Crystal	System	Method	Remark	Result
α-cristobalite SiO2(101) with 4.9 NH2 per nm²	band of the N-C stretch of CH2 bonded to C and N (mixed with the N-C stretch of CH3 bonded to N; 2 modes per cell) at the reacting site after the step N-H* + Hf(NEtMe)4 → N-Hf(NEtMe)3* + HNEtMe, 1.6 nm² cell	DFT-PBEsol	such values missed their lab check in r2SCAN+rVV10; one of several forms of this termination; the product may have lower forms	intensity-weighted band center in the harmonic approximation 1163 cm^-1
Si	O–Pt defect pair (O_i–Pt_Si), net spin moment: 1 μB for charge +1, 0 μB for charge 0	HISS	such values missed their lab check	vertical transition energy for radiative electron capture, initial charge state +1 1.08 eV; vertical photoionization energy for electron emission from charge state 0 1.38 eV; vertical photoionisation energy for hole release from charge state +1 0.34 eV
a-HfO2 on a-Al2O3	O atom (bonded to 2 Al at 1.75 to 1.77 Å with an angle of 110°; 4.8 Å into the amorphous Al2O3 from the interface) in a stack	PBEsol ΔSCF on HSE06 geometries	atoms' shifts narrowly missed their lab check; one small model of the interface	ΔEB(O 1s) referenced to the average line position inside the a-Al2O3 layer -0.42 eV; O 1s binding-energy shift in the initial-state approximation, referenced to the mean line inside the amorphous Al2O3 layer -0.34 eV; final-state contribution to the O 1s core-level shift relative to the mean line inside the amorphous Al2O3 -0.08 eV
adsorbate-free (111) surface of CoSi2 with Si/Co/Si as its top three atomic layers	N atom (bonded to 2 C and Si, and to Si of the surface) of intact adsorbed SiH3(NMe2), areal coverage of 0.91 per square nanometer	PBEsol ΔSCF on r2SCAN+rVV10 geometries	its lab check passed, but had no case like this; at best metastable, as a reacted form is lower	N 1s binding energy (referenced to the Fermi level, calibrated to one measured line) 400.01 eV